orthorhombic SrCu2O3 (Cmmm, no. 65) / DFT-r2SCAN / V/N: 13.2 Å^3/atom